First-principles data

Crystal	Space group	Method	Result
Bi$_{2}$HgNa$_{4}$	R$\bar{3}$m	r2SCAN+rVV10	electron effective mass in the ab plane 0.19 m0; effective mass of electrons along the crystallographic c axis 0.092 m0
Cd$_{3}$O$_{4}$Rb$_{2}$	C2/c	DFT (r2SCAN)	effective electron mass at 2° to the [10$\bar{1}$] direction 0.29 m0; conduction-band effective mass at 21° from the normal to the (001) plane 0.30 m0; m$_{e}$* along b 0.31 m0